Calculated properties

TiIr2Ga in I4/mmm, (100) surface plane, d_slab = 4.1 Å; PET-MAD-S 1.6 (machine-learned potential); E_surf 2.37 J/m^2
MgLaIrGe2 in I-4m2, (100) surface plane, d_slab = 12.5 Å; BEEF-vdW (remark: doubtful: it includes the strain energy of another functional's geometry); E_surf 1.25 J/m^2
CoPt3Cu2 in Pmm2, (110) surface plane, d_slab = 6.5 Å; EAM (force field); E_surf 2.14 J/m^2
MgYAl in P63/mmc, (10-10) surface plane, d_slab = 17.4 Å; PET-OMAD-S (machine-learned potential); E_surf 1.33 J/m^2
Ca2Au2Cu in Immm, (100) surface, 8.4 Å film; r2SCAN; E_surf 0.93 J/m^2
MoCoGa in I4mm, (110) surface plane, d_slab = 13.7 Å; r2SCAN; E_surf 2.07 J/m^2
Sr4Sb2O in I4mm, (100) surface, 4.9 Å film; AM05 (remark: doubtful: it includes the strain energy of another functional's geometry); E_surf 0.63 J/m^2
Ni2GaS3 in Cc, (010) surface, 10.8 Å film; HSE06 (remark: doubtful: it includes the strain energy of another functional's geometry); E_surf 0.37 J/m^2